AuGaGeSe4 (C2)
functional: r²SCAN+D3(BJ)
CBM effective mass: 0.13 m0

WMoS3Se (Pmc21), 2D sheet, 1-layer
functional: LDA
calculated Eg: 1.8 eV

Ba3LaRu2O9 (P63/mmc), neutral missing ruthenium atom, 30-atom supercell
functional: GGA-PBEsol
DOS within ~0.4 eV of EF: 0.400 states/eV per atom
spin polarization around the Fermi energy: 33.03 %
total magnetization of the cell: 3.982 μ_B
largest atomic spin magnetic moment: 0.980 μ_B

NiAgCu2 (11-20) (R3m), 6.6 Å thick layer
functional: r²SCAN
DOS within ~0.2 eV of EF: 0.488 states/eV per atom
spin polarization around the Fermi energy: -35.23 %
largest atomic spin magnetic moment: 0.902 μ_B

Zr3Ni4Si2 (10-10) (P-62m), 16.3 Å thick layer
functional: r²SCAN+rVV10
specific surface energy: 2.5 J/m²

Cu2Al3 (11-20) (P-3m1), 4.1 Å thick layer
functional: HSE
remark: doubtful
work function Φ: 4.5 eV

TaNbWSi6 (Fmm2)
functional: GGA-PBEsol
lowest ω_opt(Γ) (< 0 if imaginary): 119.4 1/cm

SrNiGe2 (P2/m), neutral nickel on the germanium site (site 2 of 3), 32 atoms per supercell, pure elements as reference
functional: GGA-PBEsol
ΔEf: 1.0 eV

Hf3ZrC2Sn2 (P3m1)
functional: PET-MAD-S 1.6 (machine-learned potential)
volume per atom: 18 Å3/atom

NaRa2O6At (Fm-3m), neutral missing oxygen atom, 30 atoms per supercell, pure elements as reference
functional: GAM
remark: doubtful: it includes the strain energy of another functional's geometry
ΔEf: 1.8 eV

MoCr (Pm-3m), (110) surface, 6.3 Å film
functional: GGA-PBEsol
DOS within ~0.2 eV of EF: 1.229 states/eV per atom

Ba2Sc2O5 (Pbam), S substituting for O (site 2 of 3), 1 in 20
functional: GGA-PBEsol
substitution energy E_sub: 3.2 eV